Simulation summary

According to TASK, Ga on Hf's site near the interface of amorphous HfO2 on amorphous InGa3Zn2O8 (1.5 Å into the amorphous HfO2 from interface 2, at a site bonded to 6 O) (remark: one site in one model; involves a charge at which the stack's own anions bond to each other; the same calculation in HSE06 missed its lab check) has a (+1/-1) charge transition level above the VBM of amorphous InGa3Zn2O8 of 0.27 eV.